Simulation summary

| formula | space group | case | functional | calculated smallest direct gap [eV] |
|---|---|---|---|---|
| CaAl2Te4 | P4/nbm | +1% biaxial strain in the (001) plane | ωB97X | 6.159 |
| CsMgSbCl6 | P312 | - | DFT-HSE06 | 4.428 |
| AgIK2O | P4/mmm, tetragonal | cell parameters taken from K2NaOI | DFT-HSE06 | 2.472 |
| AuCaSbSr | F-43m, cubic | - | AM05 | 0.444 |
| HfS2 | Pbca, orthorhombic | - | DFT-HSE06 | 2.117 |
| CaAgRhH6 | F-43m | -1.5% uniaxial strain along [001] | DD-r2SCANH | 5.165 |
| LiInSSe | I212121 | - | DFT-r2SCAN | 2.405 |
| AlGeO3 | P-31m, trigonal | under 5 GPa pressure | DFT-PBEsol | 3.653 |
| RbLi2H3 | Immm | - | DFT-HSE06 | 4.884 |
| LiGeP | R3m | - | DFT-PBEsol | 1.402 |
| AgO3Ta | C2/m, monoclinic | under biaxial strain of -1.6% in the (010) plane | HISS | 4.067 |
| NaO2Sc | P63/mmc, hexagonal | - | EV93 | 4.674 |